DFT results

| crystal | system | theory | remark | activation free energy at 25 °C (largest rise from the reactants or any earlier minimum) [kJ mol⁻¹] | log₁₀(k_TST/s⁻¹) per bond (25 °C, [etchant] = 1 M) |
|---|---|---|---|---|---|
| the aqueous cleavage of the Si-B bond of SiH2(OH)-BH3⁻ (a cluster model of boron-doped silicon) by water (helped by H3PO4) | 3 further explicit waters, etchant at 1 mol/L, direct path with no adduct | LC-ωPBE-D3(BJ)/SMD//B3LYP-D4 | this method missed its lab check | 72.7 | 0.1 |